Calculated properties

bulk InF3 (R-3c), etch reaction InF3(s) + 2 CO(g) → InF3(CO)2(g) | ωB97M-V//r²SCAN+rVV10 (remark: only r2SCAN+rVV10 has a lab check's verdict) | ΔE_rxn per atom removed (overall reaction): 2.62 eV
bulk MgCl2 (R-3m), etch reaction MgCl2(s) + HCOOH(g) → MgCl(HCOO)(g) + HCl(g) | HSE06-D3(BJ)//r²SCAN+rVV10 (remark: only r2SCAN+rVV10 has a lab check's verdict) | ΔE_rxn per atom removed (overall reaction): 2.60 eV
MgO bulk phase (Fm-3m), etch reaction MgO(s) + 2 Htfac(g) → Mg(tfac)2(g) + H2O(g) (tfac = trifluoroacetylacetonate) | ωB97M-V//r²SCAN+rVV10 (remark: only r2SCAN+rVV10 has a lab check's verdict) | ΔE_rxn per atom removed (overall reaction): 0.14 eV
AlF3 bulk phase (R-3c), etch reaction AlF3(s) + en(g) → AlF3(en)(g) (en = ethylenediamine) | RPBE//r²SCAN+rVV10 (remark: only r2SCAN+rVV10 has a lab check's verdict) | ΔE_rxn per atom removed (overall reaction): 0.28 eV
CuCl2 (001) surface, reaction Cu* + 2 Cl* + PMe3(g) → Cu vacancy + CuCl2(PMe3)(g) at a top Cu atom (originally bonded to 4 Cl), A = 1.67 nm² per surface cell | RPBE//r²SCAN+rVV10 (remark: not checked against measurements; a lower magnetic state may exist; its electronic state is in doubt) | ΔE_rxn per atom removed (overall reaction): -0.10 eV
chlorinated m-HfO2(-111) with 9.2 Cl/nm², reaction Hf* + 4 Cl* + 2 HNMe2(g) → Hf vacancy + HfCl2(NMe2)2(g) + 2 HCl(g) at a top Hf atom (originally bonded to 4 O and 3 Cl), A = 1.31 nm² per surface cell | RPBE//r²SCAN+rVV10 (remark: r2SCAN+rVV10 missed its lab check on which materials etch; includes the strain of a crowded layer; may include a rearrangement of the surface) | ΔE_rxn per atom removed (overall reaction): -0.62 eV
bulk NiCl2 (R-3m), etch reaction NiCl2(s) + 2 CH3OH(g) → Ni(OCH3)2(g) + 2 HCl(g) | HSE06-D3(BJ)//r²SCAN+rVV10 (remark: only r2SCAN+rVV10 has a lab check's verdict) | ΔE_rxn per atom removed (overall reaction): 4.12 eV
HfF4 (100) surface, reaction Hf* + 4 F* + 4 HCOOH(g) → Hf vacancy + Hf(HCOO)4(g) + 4 HF(g) at a top Hf atom (originally bonded to 6 F), A = 1.52 nm² per surface cell | r²SCAN+rVV10 (remark: this method missed its lab check on which materials etch) | ΔE_rxn per atom removed (overall reaction): 4.24 eV
GaF3 bulk phase (R-3c), etch reaction GaF3(s) + 3 Hacac(g) → Ga(acac)3(g) + 3 HF(g) | ωB97M-V//r²SCAN+rVV10 (remark: only r2SCAN+rVV10 has a lab check's verdict) | ΔE_rxn per atom removed (overall reaction): 1.38 eV
In2O3 bulk phase (Ia-3), etch reaction 1/2 In2O3(s) + 3 HCl(g) + CO(g) → InCl3(CO)(g) + 1.5 H2O(g) | RPBE//r²SCAN+rVV10 (remark: only r2SCAN+rVV10 has a lab check's verdict; the last uptake includes an O atom's return to its site) | ΔE_rxn per atom removed (overall reaction): -1.39 eV
TiO2 bulk phase (I41/amd), etch reaction TiO2(s) + 4 Hacac(g) → Ti(acac)4(g) + 2 H2O(g) | rev-vdW-DF2//r²SCAN+rVV10 (remark: only r2SCAN+rVV10 has a lab check's verdict) | ΔE_rxn per atom removed (overall reaction): 0.80 eV
ScF3 bulk phase (Pm-3m), etch reaction ScF3(s) + 2 HCl(g) → ScFCl2(g) + 2 HF(g) | HSE06-D3(BJ)//r²SCAN+rVV10 (remark: only r2SCAN+rVV10 has a lab check's verdict) | ΔE_rxn per atom removed (overall reaction): 3.83 eV
fluorinated α-Al2O3(0001), with 15.3 F per nm², reaction Al* + 3 F* + Hacnac(g) → Al vacancy + AlF2(acnac)(g) + HF(g) (acnac = 4-iminopent-2-en-2-olate) at a top Al atom (originally bonded to 3 O and 3 F), 1.37 nm² cell | ωB97M-V//r²SCAN+rVV10 (remark: r2SCAN+rVV10 missed its lab check on which materials etch) | ΔE_rxn per atom removed (overall reaction): 3.60 eV
surface-fluorinated monoclinic HfO2(-111) (F coverage: 18.3 atoms/nm²), reaction Hf* + 4 F* + 4 Hhfac(g) → Hf vacancy + Hf(hfac)4(g) + 4 HF(g) at a top Hf atom (originally bonded to already come out onto the surface, 6.3 Å from its site, and has 6 F), after surface restructuring, in a cell of 1.31 nm² | RPBE//r²SCAN+rVV10 (remark: r2SCAN+rVV10 missed its lab check on which materials etch; the surface has many rebuilt forms, and lower ones may exist; the surface is metastable, as it has a lower form) | ΔE_rxn per atom removed (overall reaction): 2.35 eV
LaF3(0001), reaction La* + 3 F* + 2 H(Me2amd)(g) → La vacancy + LaF(Me2amd)2(g) + 2 HF(g) (Me2amd = N,N'-dimethylacetamidinate) at a top La atom (originally bonded to 9 F), 1.33 nm² cell | r²SCAN+rVV10 (remark: this method missed its lab check on which materials etch) | ΔE_rxn per atom removed (overall reaction): 7.32 eV
bare wurtzite ZnO(10-10), reaction Zn* + 2 HCl(g) + NMe3(g) → Zn vacancy holding 2 H + ZnCl2(NMe3)(g) at a top Zn atom (originally bonded to 3 O), 1.34 nm² cell | r²SCAN+rVV10 (remark: not checked against measurements) | ΔE_rxn per atom removed (overall reaction): -2.28 eV